{"compound": "gas-phase dissociative electron attachment e⁻ + SnCl3(SMe) → SnCl2(SMe)⁻ + Cl", "method": "r2SCAN-D4//ωB97X-D3(BJ)", "remark": "not checked against measurements", "0 K thermochemical threshold energy [eV]": 0.00}
{"compound": "Si", "system": "Fe(Si), charge +1, spin 3/2, about Cs symmetry, nucleus: Si with 3 Si at 2.35 Å and 1 Fe at 2.43 Å, 2.43 Å from the atom with the most spin", "method": "HSE06", "remark": "not fully relaxed; may be spin-contaminated; not a gapped ground state in this method; sensitive to the k-mesh; rough, as it's sensitive to the k-mesh; the isotropic part lacks core polarization", "isotropic hyperfine constant a(²⁹Si) [MHz]": 43.6, "anisotropic HF interaction constant b for ²⁹Si (defined by A∥ = a + 2b) [MHz]": 10.2}
{"compound": "CHCHCCHCH* decomposition to CHCHC* + C2H2* on an Ni-terminated δ-Ni2Si(100) slab with axes labelled so that b < a < c", "method": "harmonic transition-state theory on optB88-vdW//rev-vdW-DF2", "remark": "the same calculation in rev-vdW-DF2 missed its lab check on barriers", "log10 kf(200 °C) in s⁻¹": -2.1, "log10 kf(300 °C) in s⁻¹": 0.5, "log10 kf(400 °C) in s⁻¹": 2.3, "lg(k_rev/s⁻¹) at 300 °C, site-normalised, unit coverages": 4.3}
{"compound": "isolated system of one neutral hydrogen atom and one neutral helium atom", "system": "lowest electronic state found, relative to the separate atoms", "method": "scalar-relativistic r2SCAN", "remark": "not checked against measurements", "pair interaction energy at an interatomic distance of 0.25 Å [eV]": 39.18, "pair interaction energy at an interatomic distance of 0.3 Å [eV]": 26.85, "pair interaction energy at an interatomic distance of 0.35 Å [eV]": 19.30, "pair interaction energy at an interatomic distance of 0.4 Å [eV]": 14.47, "pair interaction energy at an interatomic distance of 0.45 Å [eV]": 11.24, "pair interaction energy at an interatomic distance of 0.5 Å [eV]": 8.986}